r²SCAN+rVV10 predicts that C7H3NO6U (P212121, orthorhombic) has an effective mass of holes in the a direction of 6.9 m₀ and a hole effective mass along the b axis of 7.2 m₀.

DFT (r2SCAN) predicts that CoNiGa2 (P4/mmm, tetragonal) has an interband ε_2 averaged over 800–2500 nm of 8.6.

DFT (r2SCAN) gives Fe3GaGe2 (P6/mmm, hexagonal) an abs. cross section per particle volume (small sphere in water, 400–700 nm) of 13 μm²/μm³ and an abs. cross section per particle volume (small sphere in water, 700–1350 nm) of 4.2 μm²/μm³.

DFT (r2SCAN) predicts that MoRhPt (I4mm, tetragonal) has a real permittivity ε′ at 633 nm of -13 and an ε_2 at 633 nm of 36.